Computed values

Ra2TeF2 (I4/mmm) | PBEsol | bulk modulus: 40 GPa
intermetallic BaNiGa3 (I4mm), (100) surface, slab thickness = 6.6 Å | GAM | E_vac − E_F: 3.2 eV
Y3Sc5N8 (C2/m), C substituting for N (site 1 of 4), 1 in 16 | r2SCAN+D3(BJ)+SOC | computed energy of the lowest unoccupied state relative to the highest occupied state: 0.000 eV
strontium antimonide (SrSb2) (P21/m), (110) surface, slab thickness = 6.4 Å | HSE06 | ionisation energy: 4.4 eV